amorphous In-Ga-Zn oxide (In:Ga:Zn = 4:2:3), O atom (bonded to 3 In at 1.97 to 2.16 Å), defect-free, quenched sample 5 | DFT-r2SCAN (remark: such values missed their lab check; a learned potential made the glass) | ¹⁷O quadrupolar coupling constant C_Q -4.06 MHz | quadrupolar asymmetry 0.86
reaction Ru(CH3)Cp(CO)2* + O* → Ru(CH3)(CO)2* + cyclo[CH(O)CHCHCHCH]* on Ru(0001) | harmonic transition-state theory on rev-vdW-DF2 (remark: this method missed its lab check on barriers; only an estimate, as no saddle converged) | log₁₀(k1/s⁻¹), forward step, per site with θ = 1 for each adsorbed reactant, T = 200 °C -5.7 | log₁₀(k1/s⁻¹), forward step, per site with θ = 1 for each adsorbed reactant, T = 300 °C -2.3 | log₁₀(k1/s⁻¹), forward step, per site with θ = 1 for each adsorbed reactant, T = 400 °C 0.1 | log10(k_rev/s⁻¹) at 300 °C, per site at unit coverages 1.2
monoclinic indium gallium zinc oxide (P2/m, monoclinic), Mn incorporated on the Ga sublattice, Ga and Zn ordered in rows, charge +2, spin 1, about Cs symmetry, nucleus: Zn with 4 O at 1.95 to 2.12 Å, 3.38 Å from the atom with the most spin, mean of 2 alike | DD-PBE0 on HSE06 geometries | quadrupole coupling constant of ⁶⁷Zn 27.3 MHz | net unpaired spin inside the atomic Voronoi polyhedron -0.003 electrons
amorphous HfO2 surface bearing 6.7 OH groups per nm², Mo(CO)6 adsorbed, A = 1.19 nm² per cell | rev-vdW-DF2//r²SCAN+rVV10 (remark: not checked against measurements; one patch of a glass that a learned potential made) | molecular E_ads, negative for exothermic adsorption -0.56 eV
the reaction SiBr2I* → SiBrI* + Br* on Si-terminated C49-TiSi2(021) (axes a < c < b) | harmonic transition-state theory on RPBE//rev-vdW-DF2 (remark: the surface itself rearranges; a bond is so stretched that an adsorbate may be little more than its pieces; the barrier may be far too high, as the path may not begin at the reactant's lowest pose) | log₁₀ of the forward rate constant kf (s⁻¹) at 200 °C 8.6 | log₁₀ of the forward rate constant kf (s⁻¹) at 300 °C 9.4 | log₁₀ of the forward rate constant kf (s⁻¹) at 400 °C 9.9
Me-amd-covered Co/Si-terminated CoSi(100), 1.17 nm² cell, Me-amd: N,N'-dimethylacetamidinate | rev-vdW-DF2 | Φ at 0.9 adsorbates per nm² 3.71 eV | average Bader charge per adsorbate at a coverage of 0.9 nm⁻² -0.65 e | Φ at 1.7 adsorbates per nm² 3.08 eV | average Bader charge per adsorbate at a coverage of 1.7 nm⁻² -0.69 e | Φ at 2.6 adsorbates per nm² 2.69 eV | average Bader charge per adsorbate at a coverage of 2.6 nm⁻² -0.72 e
Si2N2O (Cmc21), interstitial P, in the lowest form on its migration path | DFT-r2SCAN (remark: not checked against measurements) | minimum eigenvalue of the elastic dipole tensor P(q = -1), electron chemical potential at the VBM (positive for a defect that expands the host) 5.1 eV | middle principal elastic dipole moment at charge -1, Fermi level at VBM (sign convention: positive expands the crystal) 10.5 eV | P1 in the -1 charge state for EF = Ev (elastic dipole principal values ordered P1 ≥ P2 ≥ P3, positive for dilatation of the crystal) 21.6 eV
gaseous Ta(NtBu)(OH)3, name: (tert-butylimido)trihydroxotantalum | r²SCAN-D4//ωB97X-D3(BJ) (remark: not checked against measurements; the ion is at best metastable) | adiabatic electron affinity EA_ad -0.31 eV | anion vertical detachment energy 1.03 eV